## (100) HfF$_4$, reaction HfBr2* + 2 F* → Hf vacancy + HfF2Br2(g) at a top Hf atom (originally bonded to 6 F), A = 1.52 nm² per surface cell
rev-vdW-DF2//r2SCAN+rVV10 results
remark: not checked against measurements; a state may be metastable
desorption energy of the etching product: 2.39 eV

## defective α-AlF$_3$(01$\bar{1}$2) surface with one AlF$_3$ added as an ad-unit, reaction AlH2* + F* → AlH2F(g) at the added Al atom (originally bonded to 5 F), A = 1.92 nm² per surface cell
r2SCAN+rVV10 results
remark: not checked against measurements; a state may be metastable
desorption energy of the etching product: 2.89 eV

## ZnF$_2$(110) with an extra ZnF$_2$ formula unit, reaction Zn(acac)* + F* → ZnF(acac)(g) at the added Zn atom (originally bonded to 5 F), A = 1.65 nm² per surface cell
HSE06-D3(BJ)//r2SCAN+rVV10 results
remark: not checked against measurements
desorption energy of the etching product: 2.56 eV

## fluorinated monoclinic ZrO2(-111), with 18.0 F per nm², reaction Zr(hfac)3* + F* → Zr vacancy + ZrF(hfac)3(g) at a top Zr atom (originally bonded to already come out onto the surface, 6.4 Å from its site, and has 6 F), in a rebuilt form of the surface, 1.33 nm² cell
ωB97M-V//r2SCAN+rVV10 results
remark: not checked against measurements; crowded by its periodic images; the surface has many rebuilt forms, and lower ones may exist; the surface is metastable, as it has a lower form
desorption energy of the etching product: 3.34 eV

## ($\bar{1}$11) surface of β-ZrF$_4$, reaction Zr(py)* + 4 F* → Zr vacancy + ZrF4(py)(g) (py = pyridine) at a top Zr atom (originally bonded to 6 F), A = 1.80 nm² per surface cell
HSE06-D3(BJ)//r2SCAN+rVV10 results
remark: not checked against measurements; a state may be metastable
desorption energy of the etching product: 2.58 eV

## amorphous Al$_2$O$_3$ with 7.2 F/nm², reaction Al(Me2amd)* + 2 F* → Al vacancy + AlF2(Me2amd)(g) (Me2amd = N,N'-dimethylacetamidinate) at a top Al atom (originally bonded to 2 O and 2 F), A = 1.11 nm² per surface cell
RPBE//r2SCAN+rVV10 results
remark: not checked against measurements; one patch of a glass that a learned potential made; the surface is metastable, as it has a lower form
desorption energy of the etching product: 1.04 eV

## chlorinated monoclinic HfO2(-111), with 9.2 Cl per nm², reaction Hf(acac)3* + Cl* → Hf vacancy + HfCl(acac)3(g) at a top Hf atom (originally bonded to 4 O and 3 Cl), 1.31 nm² cell
r2SCAN+rVV10 results
remark: not checked against measurements; a state may be metastable; crowded by its periodic images; includes the strain of a crowded layer; may include a rearrangement of the surface
desorption energy of the etching product: 1.95 eV

## unmodified (10$\bar{1}$0) surface of B4-type (wurtzite) ZnO, reaction ZnCl2(py)2* + 2 H* (on O) → Zn vacancy holding 2 H + ZnCl2(py)2(g) (py = pyridine) at a top Zn atom (originally bonded to 3 O), A = 1.34 nm² per surface cell
rev-vdW-DF2//r2SCAN+rVV10 results
remark: not checked against measurements; a state may be metastable
desorption energy of the etching product: 2.76 eV